Calculated properties

CO2 (Pbcn), -0.75% biaxial strain in the (100) plane / r²SCAN0 / calculated smallest direct gap: 9.484 eV
Mg2Cu4SiGeS6Se2 (Cm), pressure: 5 GPa / DSH / calculated smallest direct gap: 2.801 eV